First-principles data

- amorphous SiO2 with 4.1×10¹⁴ OH/cm², reaction O-H* + Ta(NMe2)5 → O-Ta(NMe2)4* + HNMe2 (Ta(NMe2)5 = pentakis(dimethylamido)tantalum), 1.45 nm² periodic slab, gas held at 10 Pa: transition-state theory on ωB97M-V//r²SCAN+rVV10 (remark: r2SCAN+rVV10 missed its lab check on sticking probabilities; a lower path may exist; one patch of a glass that a learned potential made; the slab has a lower form) Arrhenius E_a of the reaction from the adsorbed state at 250 °C 0.02 eV, base-10 logarithm of the unimolecular rate constant from the adsorbed state in s⁻¹ at 250 °C 12.7, lg(k_rev/s⁻¹), T = 250 °C 7.8, log10 of the reaction probability at 250 °C 0.0